According to r2SCAN, Ni3 Pd2 Pt1 Si4 (Amm2) has a cell volume per atom of 13 Å³/atom.

According to r²SCAN+D4, Cs1 Sb1 Sr1 (P4/nmm) has a cell volume per atom of 48 Å³/atom.

According to r2SCAN, Cd1 Hg1 Se6 Te4 Zn8 (C2) has a cell volume per atom of 26 Å³/atom.

At the rev-vdW-DF2 level, Sb2 Se4 Te1 (C2/m) (remark: doubtful) shows a cell volume per atom of 32 Å³/atom.

At the HSE06 level, Hf1 Mg1 O3 (R-3) shows a cell volume per atom of 11 Å³/atom.

According to LDA, Ga1 O1 (Immm) has a cell volume per atom of 13 Å³/atom.

According to PET-MAD-S 1.6+D3(BJ) (machine-learned potential), In3NP2 (Imm2) has a cell volume per atom of 22 Å³/atom.

According to WC, Cs2NaScH6 (Fm-3m) has a cell volume per atom of 18 Å³/atom.

According to r2SCAN, Ca1 O4 Sb2 (C2/m) (remark: doubtful: it relaxed to a cell whose proportions differ from the given one's by over 8%) has a cell volume per atom of 17 Å³/atom.

According to r2SCAN, Fr1 Ga1 P1 (Immm) has a cell volume per atom of 34 Å³/atom.

At the r2SCAN level, Ag1 Cu1 Ge1 Se4 Zn1 (C2) shows a cell volume per atom of 23 Å³/atom.

According to PBEsol, Ag3 Al1 Ga2 Se6 (I-4) has a cell volume per atom of 24 Å³/atom.

According to PET-OMat-S (machine-learned potential), Co1 Ga1 Hf1 Ni1 (F-43m) has a cell volume per atom of 14 Å³/atom.

At the SevenNet-l3i5 (machine-learned potential) level, Ir4 Ni1 W5 (P4/mmm) shows a cell volume per atom of 15 Å³/atom.

At the r²SCAN+D3(BJ) level, Al2 Ga3 In1 Se3 Te3 (Cm) shows a cell volume per atom of 29 Å³/atom.

At the MACE-MPA-0 (machine-learned potential) level, Ag1 Cu1 Pt4 (I-4m2) shows a cell volume per atom of 17 Å³/atom.

According to PET-OMat-S (machine-learned potential), Pd6NiAl2 (Fmmm) has a cell volume per atom of 14 Å³/atom.

At the PBEsol level, Ca6AlFeO2 (Fm-3m) shows a cell volume per atom of 22 Å³/atom.

According to PET-MAD-S 1.6 (machine-learned potential), Ba2 In1 O4 (I4/mmm) has a cell volume per atom of 17 Å³/atom.

At the r2SCAN level, Cu1 Rh1 Sb2 Sr1 (P4/nmm) shows a cell volume per atom of 22 Å³/atom.

According to PBEsol, Cs1 N4 Rb1 V2 (F-43m) has a cell volume per atom of 18 Å³/atom.

According to r2SCAN, Co1 Ir1 Pt2 Si2 (P-4m2) has a cell volume per atom of 14 Å³/atom.

According to r2SCAN, ScMo2Al2In2 (Imm2) has a cell volume per atom of 18 Å³/atom.

According to r2SCAN, Al5 As2 Sb3 (Cm) has a cell volume per atom of 27 Å³/atom.